r²SCAN run on c-Si (Fd-3m) at a substitutional Be doping level of 3.9×10²⁰ cm⁻³ (atomic fraction 0.781%), neutral dopants arranged periodically, cell fixed to the undoped r2SCAN cell (remark: not checked against measurements) finished: SOC correction to E_V − E_F in a rigid-band model of the pristine host at equal hole density = 0.015 eV
r²SCAN run on Ge-doped InSb (F-43m, 9.0×10²⁰ cm⁻³, 6.25% of In sites substituted), periodically repeated neutral impurities, r2SCAN+rVV10 lattice of the pure host (remark: not checked against measurements) finished: SOC-induced change in E_F − E_CBM (undoped host, rigid-band approximation, same electron concentration) = -0.127 eV